With r2SCAN+rVV10 shifted to the HSE06 gap, we obtain for C6H6ClN [Pnma, #62] an onset of direct absorption at 1 per μm of 4.04 eV, a calculated onset above band gap of 0.45 eV, an onset of direct absorption at 10 per μm of 4.16 eV, a direct absorption at 589 nm of 0.00 per μm and an efficiency of an ideal solar cell 0.5 μm thick by direct absorption of 0.0 %. Calculations on Sc2Hf2BiSb [I4mm] with r2SCAN meta-GGA yield a reflectance (450 nm) of 41 %, a reflectance (550 nm) of 38 %, a reflectance (633 nm) of 47 % and a reflectance (650 nm) of 48 %.